Calculated properties

A carbon–hydrogen defect pair (C_Si–H_i) in 4H-carborundum (P63mc, #186) (4H polytype, charge 0, spin 1/2, on the hexagonal site of Si, about Cs symmetry, nucleus: Si with 4 C at 1.88 to 1.94 Å, 3.05 Å from the atom with the most spin, mean of 2 alike) was studied in r²SCAN on HSE06 geometries, where its atomic spin population (Voronoi partitioning) equals 0.015 electrons.
Within r²SCAN on HSE06 geometries, substitutional fluorine in carbon (Fd-3m, #227) (charge +2, spin 1/2, about C3v symmetry, nucleus: C with 4 C at 1.53 to 1.57 Å, 2.31 Å from the atom with the most spin, mean of 3 alike) is found to have an atomic spin population (Voronoi partitioning) of 0.012 electrons.
Sb on N's site in β-Si3N4 (P63/m) (charge +1, spin 1/2, on the N site with 3 Si at a mean 1.74 Å, about Cs symmetry, nucleus: Si with 4 N at 1.72 to 1.74 Å, 4.17 Å from the atom with the most spin, mean of 2 alike) was studied in PBEsol on HSE06 geometries (remark: this charge is never the stable one), where its atomic spin population (Voronoi partitioning) equals 0.005 electrons.
Platinum replacing silicon in quartz (silicon(IV) oxide) (P3221, #154) (charge 0, spin 1, about C2 symmetry, nucleus: Si with 4 O at 1.61 to 1.63 Å, 3.17 Å from the atom with the most spin, mean of 2 alike) was studied in HSE06, where its atomic spin population (Voronoi partitioning) equals 0.001 electrons, its net s-electron spin within the atom's projector augmented-wave sphere equals -0.001 electrons, its atomic p spin population ρp (PAW sphere) equals -0.002 electrons and its d contribution to the site's PAW-sphere spin magnetisation equals 0.003 electrons.
An oxygen–silicon divacancy (V_O–V_Si) in zircon-type hafnium(IV) silicate (charge -1, spin 1/2, about C1 symmetry, nucleus: Hf with 8 O at 1.99 to 2.41 Å, 2.13 Å from the atom with the most spin) was studied in DD-PBE0 on HSE06 geometries (remark: this charge is never the stable one), where its atomic spin population (Voronoi partitioning) equals -0.006 electrons.
A zinc–iron defect pair (Zn_Si–Fe_i) in elemental silicon (charge 0, spin 2, about Cs symmetry, nucleus: Si with 4 Si at 2.36 to 2.40 Å and 1 Fe at 2.91 Å, 2.91 Å from the atom with the most spin, mean of 2 alike) was studied in HSE06, where its atomic spin population (Voronoi partitioning) equals 0.003 electrons, its net s-electron spin within the atom's projector augmented-wave sphere equals 0.003 electrons and its d contribution to the site's PAW-sphere spin magnetisation equals 0.001 electrons.
Within DD-PBE0 on HSE06 geometries, interstitial Ni in wurtzite GaN (P63mc) (charge +1, spin 1/2, about Cs symmetry, nucleus: Ga with 4 N at 1.90 to 2.04 Å and 1 Ni at 2.38 Å, 2.38 Å from the atom with the most spin) is found to have an atomic spin population (Voronoi partitioning) of 0.000 electrons.
Within PBEsol on HSE06 geometries, a titanium–vacancy defect pair (Ti_Hf–V_O) in monoclinic hafnium dioxide (charge -2, spin 1, on the O site with 4 Hf at a mean 2.20 Å, about C1 symmetry, nucleus: Ti with 6 O at 2.13 to 2.29 Å, part of the defect and with the most spin) is found to have an atomic spin population (Voronoi partitioning) of 1.355 electrons.
Within r²SCAN on HSE06 geometries, iron replacing silicon in sinoite (disilicon dinitride oxide) (charge +1, spin 3/2, about C1 symmetry, nucleus: Fe with 1 O at 1.74 Å and 3 N at 1.79 to 1.80 Å, part of the defect and with the most spin) (remark: the ground state is unsure) is found to have an atomic spin population (Voronoi partitioning) of 2.554 electrons.
An indium–phosphorus divacancy (V_In–V_P) in indium monophosphide (charge -1, spin 1/2, about C3v symmetry, nucleus: P with 4 In at 2.56 Å, 6.32 Å from the atom with the most spin, mean of 6 alike) was studied in DD-PBE0 on HSE06 geometries (remark: this charge is never the stable one), where its atomic spin population (Voronoi partitioning) equals 0.006 electrons.
A boron–vacancy defect pair (B_Ge–V_Si) in zinc-blende SiGe (an ordered alloy, charge -1, spin 1, about C3v symmetry, nucleus: Si with 4 Ge at 2.40 to 2.42 Å, 2.42 Å from the atom with the most spin, mean of 6 alike) was studied in DD-PBE0 on HSE06 geometries (remark: the ground state is unsure), where its atomic spin population (Voronoi partitioning) equals 0.059 electrons.
Within DD-PBE0 on HSE06 geometries, La on Zr's site in HfZrO4 (Pc) (polar orthorhombic phase, Hf and Zr in alternate (001) planes, charge 0, spin 1/2, about C1 symmetry, nucleus: Hf with 7 O at 2.01 to 2.34 Å, 2.08 Å from the atom with the most spin) (remark: a lower, rearranged state exists) is found to have an atomic spin population (Voronoi partitioning) of -0.011 electrons.